## Co₃Y₃Si₇ [Amm2]
r²SCAN results
colour CIELAB (L*): 77
colour CIELAB (a*): 0.00
colour CIELAB (b*): 4
colour CIELAB (C*): 4

## Ir₄Rh₅Ta₄ [I4/m]
r²SCAN results
colour CIELAB (L*): 81
colour CIELAB (a*): 0.00
colour CIELAB (b*): -1
colour CIELAB (C*): 1

## Sn₄RhLi [I4/mcm]
r²SCAN results
colour CIELAB (L*): 82
colour CIELAB (a*): 1
colour CIELAB (b*): 1
colour CIELAB (C*): 2

## Ti2Ge3Si [Pmma]
r²SCAN results
colour CIELAB (L*): 77
colour CIELAB (a*): 1
colour CIELAB (b*): -1
colour CIELAB (C*): 1